With RPBE, we obtain for La segregant at the Σ3 (112)[1-10] STGB in bcc Mo (one segregated atom for every 0.73 nm² of boundary) (remark: only its sign in r2SCAN was checked against measurements) a Rice-Wang change in work of separation per solute atom, solute at its most stable site on either fracture surface (negative if embrittling) of -4.10 eV.
With RPBE, we obtain for RuAl (CsCl prototype), Σ5 (210)[001] symmetric tilt GB, Co on Ru site (one segregated atom for every 1.19 nm² of boundary) (remark: not checked against measurements) a Rice-Wang change in work of separation per solute atom, solute at its most stable site on either fracture surface (negative if embrittling) of -0.20 eV.
With PBEsol, we obtain for Bi at the Σ11 (332)[1-10] symmetric tilt grain boundary in fcc Cu (one solute atom per 1.20 nm²) (remark: only its sign in r2SCAN was checked against measurements) a Rice-Wang change in work of separation per solute atom, solute left in its as-cleaved position (negative if embrittling) of -1.38 eV.
Calculations on Cr solute at the (11-24)[1-100] symmetrical tilt grain boundary in hcp Ru (one segregated atom for every 0.65 nm² of boundary) with r2SCAN (remark: only its sign was checked against measurements; the host has moments that may be an artifact) yield a Rice-Wang change in work of separation per solute atom, solute at its most stable site on either fracture surface (negative if embrittling) of -0.44 eV and a change in work of separation per area, solute in the most favourable surface site on either side of the fracture of -0.11 J/m2.
Calculations on F at the Σ13 (510)[001] symmetric tilt grain boundary in bcc W (one segregated atom for every 0.77 nm² of boundary) with RPBE (remark: only its sign in r2SCAN was checked against measurements; the fracture surfaces are metastable) yield a Rice-Wang change in work of separation per solute atom, solute at its most stable site on either fracture surface (negative if embrittling) of -3.69 eV.